| formula | space group | system | theory | remark | Seebeck coefficient at 900 K (doping 1e+18 per cm³) [μV/K] | Seebeck coefficient at 900 K (doping 1e+19 per cm³) [μV/K] | Seebeck coefficient at 900 K (doping 1e+20 per cm³) [μV/K] | Seebeck coefficient at 900 K (doping 1e+21 per cm³) [μV/K] |
|---|---|---|---|---|---|---|---|---|
| Cu$_{2}$AgPSe$_{4}$ | I$\bar{4}$2m, tetragonal | mobile electrons | r²SCAN + spin-orbit coupling | The undoped crystal's own electrons and holes change the coefficient by 10 μV/K or more up to 10¹⁹ per cm³ at 900 K, and the second set's often at heavier doping and lower temperature too. Those values hang on the gap, and on giving electrons and holes the same relaxation time. r2SCAN usually makes a gap too narrow. HSE06 gives these bands a gap of 1.22 eV | -215 | -273 | -182 | -102 |